First-principles data

Compound  System  Theory  Remark  Initial-state Ga 1s binding energy relative to the average for gallium in the defect-free film [eV]  Ga 1s BE shift (initial state only, same atom, defective minus pristine) [eV]
amorphous InGaZnO₄ generated with a cooling rate of 3 K/ps  Ga atom (bonded to 5 O and 1 H; to 4 O without the defect; 2.14 Å from the defect) at interstitial H (charge -1; as H on metal; nearest metals In at 1.8 Å, Ga at 2.1 Å, Ga at 2.6 Å, Ga at 2.8 Å and Ga at 2.8 Å)  r2SCAN meta-GGA  not checked against measurements; a learned potential made the glass; usually not the lowest form at this charge; includes a lasting rearrangement of the glass; without the cell's charged background, about 0.2 eV higher per unit of positive charge; with the core hole its sign may differ  -0.25  -0.13